Calculated properties

We ran HISS on a vacancy of La in rhombohedral LaAlO3 (R-3c) (net spin 2 μB at charge -1 and 1 μB at charge -2) (remark: from an extrapolated curve; such barriers missed their lab check, and real ones can be far lower) and found that its classical capture barrier from the configuration-coordinate curves (electron capture at charge -1) is 2.16 eV, its Marcus capture barrier (electron capture at charge -1) is 2.22 eV, its classical capture barrier from the configuration-coordinate curves (hole capture at charge -2) is 0.01 eV and its Marcus capture barrier (hole capture at charge -2) is 0.02 eV.

When As(O) in sapphire (aluminium oxide) (net spin 0 μB at charge +1 and 1 μB at charge 0) is calculated with DFT-HSE06 (remark: a lower electronic state was found; one vibration describes it poorly; such barriers missed their lab check, and real ones can be far lower), the classical capture barrier from the configuration-coordinate curves (electron capture at charge +1) is 0.62 eV and the Marcus capture barrier (electron capture at charge +1) is 0.58 eV.

When Ga(In)–Va(In) in c-indium sesquioxide (on the In site with 6 O neighbours at a mean 2.19 Å and the In site with 6 O neighbours at a mean 2.19 Å, net spin 2 μB at charge +1 and 1 μB at charge 0) is calculated with HISS (remark: the same atoms are lower as another defect; the host also self-traps holes; from an extrapolated curve; such barriers missed their lab check, and real ones can be far lower), the classical capture barrier from the configuration-coordinate curves (hole capture at charge 0) is 0.01 eV.

When Sb(Y) in C-type yttrium(III) oxide (on the Y site with 6 O neighbours at a mean 2.28 Å, net spin 1 μB at charge +1 and 0 μB at charge 0) is calculated with DFT-r2SCAN (remark: one charge is never the lowest (negative U); the host also self-traps holes; such barriers missed their lab check, and real ones can be far lower), the classical capture barrier from the configuration-coordinate curves (hole capture at charge 0) is 0.14 eV and the Marcus capture barrier (hole capture at charge 0) is 0.09 eV.

We ran HISS on B(Si)–Va(N) in beta-silicon nitride (on the N site with 3 Si neighbours at a mean 1.73 Å, net spin 1 μB at charge -1 and 0 μB at charge -2) (remark: one charge is never the lowest (negative U); the pair isn't bound at some charges; one vibration describes it poorly; such barriers missed their lab check, and real ones can be far lower) and found that its classical capture barrier from the configuration-coordinate curves (electron capture at charge -1) is 0.28 eV, its Marcus capture barrier (electron capture at charge -1) is 0.05 eV and its Marcus capture barrier (hole capture at charge -2) is 1.15 eV.

We ran DFT-HSE06 on F(i)–O(i) in silicon (net spin 1 μB at charge 0 and 0 μB at charge -1, in a metastable form at charge -1) (remark: one charge is never the lowest (negative U); one charge would lose its carrier to a band; such barriers missed their lab check, and real ones can be far lower) and found that its classical capture barrier from the configuration-coordinate curves (electron capture at charge 0) is 0.07 eV, its Marcus capture barrier (electron capture at charge 0) is 0.07 eV and its Marcus capture barrier (hole capture at charge -1) is 1.78 eV.

We ran DFT-HSE06 on Si(Hf)–Va(O) in monoclinic hafnium dioxide (on the O site with 3 Hf neighbours at a mean 2.08 Å, net spin 0 μB at charge 0 and 1 μB at charge -1) (remark: one vibration describes it poorly; from an extrapolated curve; such barriers missed their lab check, and real ones can be far lower) and found that its classical capture barrier from the configuration-coordinate curves (electron capture at charge 0) is 0.06 eV and its Marcus capture barrier (electron capture at charge 0) is 0.01 eV.

When Li(Ga)–Zn(Ga) in gallium(III) nitride (net spin 2 μB at charge +1 and 1 μB at charge 0) is calculated with DD-r2SCAN (remark: the carrier changes its orbital on the way; such barriers missed their lab check, and real ones can be far lower), the classical capture barrier from the configuration-coordinate curves (electron capture at charge +1) is 0.89 eV, the Marcus capture barrier (electron capture at charge +1) is 0.94 eV and the Marcus capture barrier (hole capture at charge 0) is 0.00 eV.